Calculated properties

Q: What does DFT (LDA) give for orthorhombic CaIrZn2 [Cmcm]?
A: The E_f is -0.31 eV atom⁻¹.

Q: What does mBEEF give for rhombohedral BaHfAs2(11-20) [R-3m] (10.0-Å-thick slab)?
A: The electronic DOS in a window of about ±0.2 eV centered on the Fermi energy is 0.154 states/eV per atom.

Q: What does MACE-MPA-0 (machine-learned potential) give for orthorhombic Ce2CoIr3B4C2 [C222]?
A: The shear modulus (VRH average) is 71.58 GPa, the modulus of elasticity (Hill average) is 191.7 GPa, the highest Γ-point phonon frequency of the simulation cell is 1102 cm^-1, the E_mix (ref. CeIr2B2C and CeCo2B2C, both I4/mmm) is -4.555 meV atom⁻¹, the νH is 0.339 and the polycrystalline longitudinal sound velocity is 5.157 km/s.

Task: estimate the DFT-HSE06 result for the (010) surface of Hg2ZnTe3 [Cc] (20.3 Å film).
Answer: surface energy γ 0.19 J/m²

Task: estimate the DFT-PBEsol result for a (100)-oriented slab of Fe2Pd8Ag (slab thickness of about 13 Å, indexed in the ordered cell, Fe atoms nearest the surface replaced with Ru).
Answer: work function 4.73 eV

Q: What does DFT-r2SCAN give for a neutral copper antisite on the platinum site (6-fold site) in monoclinic Ca3Pt7Cu2 [C2/m] (36-site supercell)?
A: The avg. 1NN radial relaxation around the defect (+ outward, − inward) is -0.061 Å and the maximum atomic displacement in the host lattice is 0.071 Å.

Q: What does DFT-HSE06 give for tetragonal LaRuNAs(1 0 0) [P4/nmm] (6.1-Å-thick slab)?
A: The work function is 3.30 eV.

Task: estimate the MACE-MPA-0 (machine-learned potential) result for FeCo5Ga6 [Immm].
Answer: mean atomic volume 12.0 Å³/atom

Q: What does SOGGA give for the (110) surface of TaRu5Si4 [P4/mmm] (4.1 Å film) (remark: doubtful: it includes the strain energy of another functional's geometry)?
A: The surface energy γ is 2.54 J/m².

Task: estimate the DFT (LDA) result for Zn substituting for Cu in MgPd2Cu [C2/m] (1 in 8) (remark: doubtful: it includes the strain energy of another functional's geometry).
Answer: substitutional energy -0.94 eV

Q: What does vdW-DF-C09 give for orthorhombic CrIr3(1 0 0) [Pmmn] (8.5-Å-thick slab)?
A: The electronic DOS in a window of about ±0.2 eV centered on the Fermi energy is 1.099 states/eV per atom, the degree of spin polarisation around EF is 9.26 % and the largest atomic spin magnetic moment is 2.191 Bohr magnetons.

Task: estimate the DFT-HSE06 result for tetragonal Cu4TiTe4 [I-42m].
Answer: E_f -0.45 eV atom⁻¹